DFT results

Calculations on PbMnSe2 [I41/amd] with r²SCAN+rVV10 yield a largest single-site spin moment (m_max) of 4.442 μB. Calculations on SnSi₅Ge₆ [Pm] (+0.8% uniaxial strain along [100]) with GFN1-xTB (tight binding) yield a volume per atom of 24 A^3/atom. Calculations on a 2D sheet of ordered InTe₀.₅Se₀.₂₅S₀.₂₅ (-1.5% uniaxial strain along a shortest lattice vector) with GGA-PBE yield a lattice constant a of 4.120 Å, a unit cell dimension b of 7.263 Å, a nearest-neighbor distance averaged over all atoms of 2.723 Å, a thickness d from the bottommost to the topmost atom of 5.537 Å, a minimum first-shell distance around Se of 2.702 Å and a longest Se bond length in the first coordination shell of 2.727 Å. Calculations on a 2D sheet of MnBi₂Te₄ with RPBE yield a VBM depth below vacuum of 4.7 eV. With HSE06@PBE, we obtain for Ga5Al3N8 [P1] a calculated smallest direct gap of 4.017 eV. With GGA-PBEsol, we obtain for In₂AlAs₂Sb [P3m1] (-2.4% biaxial strain in the (0001) plane) a lattice constant a of 4.206 Å, a length of lattice vector c of 10.75 Å, a density of 5.327 g/cm^3, a nearest-neighbor distance averaged over all atoms of 2.564 Å, a minimum first-shell distance around Sb of 2.715 Å and a longest Sb bond length in the first coordination shell of 2.795 Å. Calculations on Sr₂SnTiO₆ [I4/m] with GGA-PBEsol (remark: without LO-TO splitting) yield a highest optical phonon frequency at Γ of 785 cm-1. Calculations on MgCuW₂O₈ [P2] with CHGNet 0.3.0 (machine-learned potential) yield a volume per atom of 11 A^3/atom. Calculations on TiO₂(B) [C2/m] (+1.2% uniaxial strain along [010]) with GGA-PBE yield a longest O bond length in the first coordination shell of 2.152 Å and an average transverse strain of -0.366 %. Calculations on Sn₃VS₈ [Pmm2] with PBE+D3(BJ) yield a net magnetic moment μ of 0.1 μ_B/atom. With SCAN, we obtain for Ti2Nb2VN5 [I4mm] (+1% biaxial strain in the (100) plane) a near-Fermi-level density of states (DOS, window half-width ≈ 0.2 eV) of 0.497 states/eV per atom. Calculations on HgZnPI [Pmm2] (-2% biaxial strain in the (001) plane) with HSE06@PBE yield a calculated band gap Eg of 2.0 eV.